Simulation summary

Crystal  System  Theory  Remark  Result
InGaZnO₄ in a low-density amorphous state at 4.75 g/cm³  O atom (bonded to 2 In and 1 Ga; 3.75 Å from the defect) at interstitial H (charge +1; as a hydroxyl; nearest metals In at 2.5 Å, In at 2.5 Å, Zn at 2.6 Å, In at 2.7 Å and In at 2.7 Å)  r²SCAN  not checked against measurements; a learned potential made the glass; without the cell's charged background, about 0.2 eV higher per unit of positive charge; with the core hole its sign may differ  initial-state O 1s binding-energy shift (relative to its element's mean in the defect-free film) -0.04 eV; initial-state O 1s binding-energy shift (relative to the same atom without the defect) 0.30 eV
SiOCH model surface of methylated a-SiO₂ (2.8 Si-CH₃/nm², 1.4 OH/nm²)  reaction Ru(tmm)(CO)3 → Ru(tmm)(CO)2* + CO (Ru(tmm)(CO)3 = tricarbonyl(trimethylenemethane)ruthenium) at a full inhibitor layer of methanesulfonic acid (bound by MeSO3H + OH* → CH3SO3* + H2O; 0.7 per nm²), 1.45 nm² surface unit cell  HSE06-D3(BJ)//r2SCAN+rVV10  not checked against measurements; one patch of a glass that a learned potential made; the slab may have a lower form  transition-state energy (relative to the separated reactants) 1.26 eV; activation barrier (from the adsorbed state) 1.83 eV; shift of the transition-state energy by the inhibitor (inhibited less uninhibited surface, each at its best site) 0.11 eV; reaction energy (from the separated reactants to the adsorbed products) 1.01 eV; reaction energy (from the separated reactants to the separated products) 1.27 eV